When Ti$_3$Nb$_3$Ge$_2$Si (P-62m) is calculated with PET-MAD-S 1.6 (machine-learned potential), the incompressibility is 156 GPa.
When a neutral O vacancy in PbSrTeO$_6$ (P312) (27-atom cell, from the pure elements) is calculated with r2SCAN, the ΔE$_f$ is 2.48 eV.
When a (110) slab of MoNbGe$_4$ (C2/m) (9.3 Å film) is calculated with HSE06, the calculated bandgap energy is 0.00 eV.
When a substitutional Sn impurity at the Sb site in Ti$_6$CSb (R-3) (1 in 4) is calculated with PBEsol, the mean density of states in a window of roughly ±0.4 eV centred on E$_F$ is 0.885 states/eV per atom.
We ran HSE06 on the (111) surface of Pu3Ga (Pm-3m) (5.1 Å film) (remark: not the ground state) and found that its magnetization M is 4.41 μB per atom.
When Be substituting for Al (next to 3 C) in Al8C3N4 (R-3m) (1 in 24) is calculated with OFR2, the mean density of states in a window of roughly ±0.4 eV centred on E$_F$ is 0.116 states/eV per atom.
When Si4SOSe6 (Cm) is calculated with optB88-vdW (remark: doubtful: it includes the strain energy of another functional's geometry), the formation energy referenced to the C2/m phases of Si$_2$SSe$_3$ and Si$_2$OSe$_3$ is -1.703 meV/atom.
When a substitutional Cl impurity at the N site (next to 3 Hf and 3 Zr) in ordered Hf$_{0.375}$Zr$_{0.625}$N (R-3m) (1 in 16) is calculated with PBEsol, the energy of substitution is 4.31 eV.
We ran N12 on a (100) slab of SnK$_2$Br$_4$ (C2/m) (18.6 Å film) and found that its ionisation energy is 4.91 eV.
When a substitutional Li impurity at the Rh site in RhTi$_2$ (I4/mmm) (1 in 9) is calculated with HSE06, the energy of substitution is 2.77 eV.
When a (100) slab of RuGdSi (P4/nmm) (4.2 Å film) is calculated with v2-sregTM, the work function Φ is 3.61 eV.
We ran r2SCAN on a (100) slab of HfBa$_2$Se$_4$ (I4/mmm) (12.8 Å film) and found that its calculated minimum direct energy gap is 1.254 eV.